molybdenum mononitride (MoN) [P63/mmc], uniaxial ε_[1-100] = +2.4%, ε⊥ = 0; PET-OMat-S (machine-learned potential); E_strained − E_unstrained: 10.02 meV per atom; uniaxial normal stress (compression negative): 12.98 GPa
Pt5Ni2 [I4/mmm], +1% strain applied along the [110] axis; MACE-MPA-0 (machine-learned potential); E_strained − E_unstrained: 0.630 meV per atom; uniaxial normal stress (compression negative): 1.411 GPa
rhombohedral BiAlO3 [R3c], +1.2% uniaxial strain along [11-20]; r2SCAN; E_strained − E_unstrained: 0.986 meV per atom; uniaxial normal stress (compression negative): 2.641 GPa
Heusler FeCo2Ge [Fm-3m], -2% biaxial strain in the (110) plane; SevenNet-l3i5 (machine-learned potential); E_strained − E_unstrained: 6.703 meV per atom; mean in-plane stress σ∥ (positive = tensile): -4.789 GPa